low-cristobalite SiO2 (101) facet terminated by single silanols at 4.9/nm², C atom (bonded to 2 H, O and C; one of 4 alike) of intact adsorbed Hf(OEt)4, coverage 0.61 × 10¹⁴ cm⁻²
functional: r2SCAN+rVV10
remark: at best metastable, as a reacted form is lower
d_min(C–H): 1.09 Å
maximum bond distance r_max(C–H): 1.10 Å
interatomic distance between bonded C and O atoms: 1.42 Å
C–C bond length: 1.51 Å
Δz above the uppermost heavy atom of the adsorbate-free surface: 1.1 Å

p(2×1)-O/Mo(110) (0.5 ML, threefold hollow), C atom (in C2H6N; bonded to 3 H and N; one of 2 alike) of the adsorbed product of the step Ti(NMe2)4 → Ti(NMe2)3* + NMe2*, coverage 0.89 × 10¹⁴ cm⁻²
functional: r2SCAN+rVV10
remark: the product may have lower forms
d_min(C–H): 1.09 Å
maximum bond distance r_max(C–H): 1.10 Å
interatomic distance between bonded C and N atoms: 1.47 Å
Δz above the uppermost heavy atom of the adsorbate-free surface: 1.7 Å